Computed values

Ba2Lu2O5 in #123, (001) in-plane biaxial strain of -1.5% by mTASK -> calculated lowest direct bandgap 4.308 eV
WSi5C6 in #21 by DFT-PBEsol -> Debye temperature derived from elastic moduli 719.9 K
KCoSe2 in R3m by DFT-PBEsol -> volume 20.6 Å³/atom
IrRhIn2 in #123 by DFT-PBEsol -> volume 16.4 Å³/atom